Calculated properties

When a C atom (in C6H16HfN2; bonded to 2 H, N and C; one of 2 alike) of the adsorbed product of the step O-Hf(NEtMe)3* + H → O-Hf(NEtMe)2* + HNEtMe (earlier: Hf(NEtMe)4 binds at O-H and loses NEtMe as HNEtMe) on (101) face of alpha-cristobalite SiO$_{2}$ carrying 4.9 hydroxyls per square nanometre as single silanols (θ = 0.61 nm⁻²) is calculated with PBEsol ΔSCF on r²SCAN+rVV10 geometries (remark: its lab check passed, but had no case like this; the product may have lower forms), the C 1s XPS binding energy referred to the vacuum level of the surface before adsorption and calibrated to a single measured peak is 290.88 eV.